[r2SCAN] Cd2ZnS2Se (P1, No. 1): formation energy = -0.7 eV/atom
[r2SCAN] Ca2K2I5Br (Amm2, No. 38): formation energy = -2.0 eV/atom
[PBEsol] ZnPbSeTe (R3m, No. 160): formation energy = -0.3 eV/atom
[optB86b-vdW] ScNi2Al (P4/mmm) (remark: doubtful: it includes the strain energy of another functional's geometry): formation energy = -0.6 eV/atom
[r2SCAN] SrBaNa2As2 (P-4m2, No. 115): formation energy = -1.0 eV/atom
[PBEsol] WAlScO6 (P312, No. 149): formation energy = -2.8 eV/atom
[r2SCAN] InZrHf (P6_3/mmc, No. 194): formation energy = -0.3 eV/atom
[LDA] Ni2RhTa (P4/mmm, No. 123): formation energy = -0.5 eV/atom